## Ga for Si in plane 1 (site 1, with 1 Ti, 1 Ge and 3 Si as neighbours) at a contact of amorphous Ti0.50(Si,Ge)0.50 on Si0.5Ge0.5, sample 17
PET-MAD (a learned potential, unrelaxed) results
energy change on segregation from the bulk: -0.297 eV